Calculations on the reaction Ge-O + HF → Ge-F + H-O of one molecule with one Ge-O bond in GeO2 in the amorphous state (at one 1.75 Å bond picked as typical, with the attacked Ge bonded to 4 O, and the leaving O to 2 Ge at an angle of 132° to the bond, in the product) with r2SCAN+rVV10 (remark: a learned potential made the glass; the attacked bond doesn't fully break) yield an internuclear distance r between the attacked germanium and the leaving oxygen of 2.01 Å, a Ge(attacked)–F(molecule) distance of 1.83 Å, a F–H distance (F from the molecule, H the transferred atom) of 2.08 Å and an O(leaving)–H(transferred) distance of 1.01 Å.